When AlWO4 (P-1) is calculated with r²SCAN+U, the calculated band gap is 1.5 eV.